[DFT-HSE06] potassium calcium arsenide KCaAs [#129]: calculated band gap Eg = 2.02 eV
[DFT-HSE06] barium indium antimonide BaIn2Sb2 [#194]: calculated band gap Eg = 0.00 eV
[HSEsol] AgZn2AlTe4 [I-42m]: calculated band gap Eg = 2.02 eV
[DFT-HSE06] NaLiCO3 [P-6]: calculated band gap Eg = 6.62 eV
[DD-r2SCANH] Na2LiPO4 [#36]: calculated band gap Eg = 8.74 eV
[DFT-r2SCAN] Sr3Fe4O8Cl2 [#12]: calculated band gap Eg = 2.30 eV
[DFT-HSE06] TlPrTe2 [R-3m] (remark: 4f levels left out): calculated band gap Eg = 0.95 eV
[r2SCAN+rVV10] potassium palladium telluride K2PdTe2 [#71]: calculated band gap Eg = 0.62 eV
[PBE0] strontium lead fluoride SrPb3F8 [#139]: calculated band gap Eg = 6.71 eV
[DFT-r2SCAN] gadolinium osmium oxide Gd2OsO7 [#2]: calculated band gap Eg = 1.34 eV
[DFT-HSE06] sodium gold arsenide Na2AuAs [#76]: calculated band gap Eg = 1.49 eV
[DFT-HSE06] B3 beryllium sulfide: calculated band gap Eg = 4.08 eV; vs measured: band gap 5.5 eV
[DFT-HSE06] strontium lutetium copper selenide SrLuCuSe3 [#63]: calculated band gap Eg = 1.90 eV
[DFT-HSE06] NbMo2Te5I [R3m]: calculated band gap Eg = 0.53 eV
[DFT-r2SCAN] intermetallic LiYCuZn [#129]: calculated band gap Eg = 0.00 eV
[DFT-HSE06] CsBa2InPa2O9 [P4/mmm]: calculated band gap Eg = 4.09 eV
[DFT-HSE06] AgHgSI [#24]: calculated band gap Eg = 1.55 eV
[r2SCAN+D4] actinium bromide [#148]: calculated band gap Eg = 4.96 eV
[DFT-HSE06] CuTeCl [#5]: calculated band gap Eg = 1.49 eV; vs measured: CuTeCl (I41/amd): optical gap 1.4 eV (single crystal, 298 K, spectral reflectance)
[r2SCAN+rVV10] rubidium dititanate [#12]: calculated band gap Eg = 3.89 eV
[DFT-HSE06] Li2Mg(CO3)2 [#2]: calculated band gap Eg = 7.19 eV
[DFT-HSE06] rubidium titanium molybdenum oxide RbTiMo2O8 [#164]: calculated band gap Eg = 0.44 eV
[r2SCAN+D4] zirconium(IV) sulfate [#164]: calculated band gap Eg = 4.38 eV
[DFT-HSE06] yttrium indium bromide YInBr4 [#88]: calculated band gap Eg = 3.79 eV